We ran PBE+D2 on MnCo7 [Cmm2] (+3% uniaxial strain along [100]) and found that its average DOS within approximately ±0.2 eV of the Fermi level is 1.187 states/eV per atom, its spin polarization near the Fermi level is -43.34 % and its maximum atom-resolved spin moment is 2.625 Bohr magnetons. We ran DFT (PBE) on Bi<sub>2</sub>MnFeO<sub>6</sub> [R3] and found that its average DOS within approximately ±0.2 eV of the Fermi level is 0.447 states/eV per atom and its maximum atom-resolved spin moment is 3.499 Bohr magnetons. When MnP-type PdGe [Pnma] (+1% biaxial strain in the (010) plane) is calculated with DFT (PBE), the average DOS within approximately ±0.2 eV of the Fermi level is 0.298 states/eV per atom. We ran DFT (r2SCAN) on W<sub>3</sub>Re [Immm] and found that its average DOS within approximately ±0.2 eV of the Fermi level is 0.581 states/eV per atom and its Fermi velocity averaged over the Fermi surface is 6.477 10⁵ m/s. We ran DFT (PBEsol) on LiHg<sub>3</sub> [P6<sub>3</sub>/mmc] and found that its average DOS within approximately ±0.2 eV of the Fermi level is 0.309 states/eV per atom. We ran revPBE on Ba<sub>2</sub>ZrNbO<sub>6</sub> [P4/mmm] (-4.5% [001] uniaxial strain, lateral dimensions fixed) and found that its average DOS within approximately ±0.2 eV of the Fermi level is 0.209 states/eV per atom, its strain energy E<sub>s</sub> is 30.78 meV atom⁻¹ and its σ (uniaxial, tension positive) is -16.07 GPa. We ran DFT (PBE) on ZrTi<sub>3</sub>N<sub>4</sub> [R-3m] ((0001) biaxial strain, ε = +1.5%) and found that its average DOS within approximately ±0.2 eV of the Fermi level is 0.423 states/eV per atom, its strain energy E<sub>s</sub> is 6.676 meV atom⁻¹ and its mean in-plane stress (negative in compression) is 6.956 GPa. We ran DFT (PBEsol) on B2 CoTi [Pm-3m] (remark: doubtful: the run may have ended in a false, metastable or unconverged electronic or spin state) and found that its average DOS within approximately ±0.2 eV of the Fermi level is 1.435 states/eV per atom, its Fermi velocity averaged over the Fermi surface is 3.076 10⁵ m/s and its maximum atom-resolved spin moment is 0.000 Bohr magnetons. We ran DFT (r2SCAN) on GeSi<sub>3</sub>C<sub>3</sub>Sn [P3m1] (under 6 GPa pressure) and found that its average DOS within approximately ±0.2 eV of the Fermi level is 0.132 states/eV per atom. When WMo [Cmmm] ((100) biaxial strain, ε = +0.8%) is calculated with DFT (PBEsol), the average DOS within approximately ±0.2 eV of the Fermi level is 0.551 states/eV per atom, the Fermi velocity averaged over the Fermi surface is 7.697 10⁵ m/s, the strain energy E<sub>s</sub> is 3.361 meV atom⁻¹ and the mean in-plane stress (negative in compression) is 4.328 GPa. When Ni<sub>2</sub>GeSi [Pmn2<sub>1</sub>] is calculated with DFT (r2SCAN), the average DOS within approximately ±0.2 eV of the Fermi level is 0.260 states/eV per atom. We ran SCAN on PbSiSb<sub>2</sub> [R3m] and found that its average DOS within approximately ±0.2 eV of the Fermi level is 0.261 states/eV per atom and its Fermi velocity averaged over the Fermi surface is 5.281 10⁵ m/s.